First-principles data

rhombohedral germanium(II) telluride, B_i by HSE06 (remark: this charge state isn't settled) => minimum B–Ge interatomic distance in charge state +3 2.06 angstrom, minimum B–Te interatomic distance in charge state 0 2.12 angstrom, minimum B–Ge interatomic distance in charge state -2 2.10 angstrom, minimum B–Ge interatomic distance in charge state -3 2.07 angstrom
ordered GeSe0.75S0.25 [P-1, No. 2], B_S, atomically ordered alloy by DD-RSH-CAM => minimum B–Ge interatomic distance in charge state +1 2.02 angstrom, off-centre displacement of the B atom at charge +1 1.15 angstrom, minimum B–Ge interatomic distance in charge state -1 2.11 angstrom, off-centre displacement of the B atom at charge -1 0.23 angstrom, minimum B–Ge interatomic distance in charge state -2 2.11 angstrom, off-centre displacement of the B atom at charge -2 0.21 angstrom